Computed values

Calculations on tetragonal Hg2 Mg1 Se4 Zn1 (I4̄, #82) (temperature: 300) with Boltzmann equation in the hybrid HSE06 yield a mean lattice thermal conductivity at 300 K by the Boltzmann equation in HSE06 of 1.31 W/(m K), a lattice thermal conductivity in its worst direction at 300 K by the Boltzmann equation in HSE06 of 1.29 W/(m K), a ratio of the best direction's lattice thermal conductivity to the worst's at 300 K by the Boltzmann equation in HSE06 of 1.06, a mean width of the phonons, as a share of their frequency, at 300 K by the Boltzmann equation in HSE06 of 4.03 % and a share of the lattice thermal conductivity that is tunnelling between modes at 300 K by the Boltzmann equation in HSE06 of 7.30 %. With HSE, we obtain for tetragonal F6 Mg2 V1 (P4₂/mnm, #136) (remark: without scattering by spins) a lattice thermal conductivity along a at 300 K by the Boltzmann equation in HSE06 of 12.18 W/(m K), a lattice thermal conductivity along b at 300 K by the Boltzmann equation in HSE06 of 12.18 W/(m K), a lattice thermal conductivity along c at 300 K by the Boltzmann equation in HSE06 of 16.43 W/(m K), a mean lattice thermal conductivity with one isotope of each element at 300 K by the Boltzmann equation in HSE06 of 13.74 W/(m K) and a lattice thermal conductivity in its best direction at 300 K by the Boltzmann equation in HSE06 of 16.43 W/(m K). With Meep, on r2SCAN, we obtain for tetragonal Co4 Fe1 Mn3 (P4/mmm, #123) a wire-grid extinction ratio at 248 nm of 22.9 dB and a wire-grid transmittance at 248 nm of 52 %. With HSE06 with spin-orbit coupling, we obtain for stishovite (silicon(IV) oxide) a density-of-states mass of the n side's electrons of 0.46 mₑ and a computed excess of its least direct gap over that gap of 0.00 eV. Calculations on rhombohedral Cs2 Pd2 Sn1 (R3̄m, #166) with r2SCAN+rVV10 yield a density of 4.75 g/cm³, an energy above competing phases of 21 meV/atom, a cohesive energy of 3.10 eV/atom and a states at Fermi level of 0.65 per eV per atom. Calculations on monoclinic Fe1 Mg2 Nb2 O8 (C2/c, #15) with r2SCAN+U yield a volume of 11 Å³/atom. Calculations on orthorhombic Al1 La3 O6 (Cmc2₁, #36) with r²SCAN yield a formation energy of -3.6 eV/atom. With HSE, we obtain for monoclinic Cd2 Na2 O6 Te1 (C2/m, #12) a computed band gap of 3.0 eV. With r²SCAN, we obtain for the (110) surface of Mg2CdZnS4 (I-42m) a surface energy of 0.6 J/m2. Calculations on monoclinic S1 Sn2 Te1 (P2₁/m, #11) (gap: HSE06, wavelength: 589, thickness: 500) with an independent-particle absorption spectrum (r2SCAN+rVV10, shifted to HSE06's gap) yield a computed height of the onset of absorption above the band gap of 0.20 eV, a refractive index at 589 nm of 5.31 and a birefringence at 589 nm of 0.956. Calculations on orthorhombic Ca1 O3 Sr2 (Fddd, #70) with Boltzmann equation in r2SCAN yield a ratio of the best direction's lattice thermal conductivity to the worst's at 300 K by the Boltzmann equation in r2SCAN of 1.18, a lattice thermal conductivity in its worst direction at 300 K by the Boltzmann equation in r2SCAN of 5.66 W/(m K), a mean width of the phonons, as a share of their frequency, at 300 K by the Boltzmann equation in r2SCAN of 2.78 % and a mean lattice thermal conductivity in r2SCAN at 300 K of 6.19 W/(m K). With Ziman's formula (on r2SCAN's electron-phonon coupling, with PBEsol's spin-orbit correction), we obtain for cubic elemental tantalum (Im3̄m, #229) a rise of the phonon-limited resistivity with temperature at 300 K in r2SCAN, with any correction for spin-orbit coupling of 0.349 % per K. With r2SCAN+rVV10, we obtain for triclinic Cs4 In2 S5 (P1̄, #2) a formation energy of -1.3 eV/atom. With HSE, we obtain for Mg2Al3CrS8 (R-3m) (remark: without scattering by spins) a lattice thermal conductivity along a at 300 K by the Boltzmann equation in HSE06 of 12.13 W/(m K), a lattice thermal conductivity along b at 300 K by the Boltzmann equation in HSE06 of 12.13 W/(m K), a lattice thermal conductivity along c at 300 K by the Boltzmann equation in HSE06 of 14.41 W/(m K), a mean lattice thermal conductivity with one isotope of each element at 300 K by the Boltzmann equation in HSE06 of 13.02 W/(m K) and a lattice thermal conductivity in its best direction at 300 K by the Boltzmann equation in HSE06 of 14.41 W/(m K). With r²SCAN, we obtain for MnFeCo6 (P4/mmm) a density of 8.51 g/cm³, an energy above competing phases of 28 meV/atom, a cohesive energy of 4.60 eV/atom and a states at Fermi level of 0.89 per eV per atom. With isotropic Eliashberg theory in r2SCAN, we obtain for rhombohedral S1 Se4 Y5 (R3̄m, #166) a superconducting temperature by isotropic Eliashberg theory in r2SCAN of 5.3 K.